Calculated properties

r²SCAN predicts that phosphorus incorporated on the aluminum sublattice (PAl) in wurtzite aluminium nitride [P6<sub>3</sub>mc] (net magnetization 1 μB (q = -3), 0 μB (q = -4)) (remark: one charge is never the lowest (negative U); an unsure charge correction; one charge would lose its carrier to a band; such barriers missed their lab check, and real ones can be far lower) has a classical capture barrier from the configuration-coordinate curves (electron capture at charge -3) of 0.24 eV and a Marcus capture barrier (electron capture at charge -3) of 0.24 eV.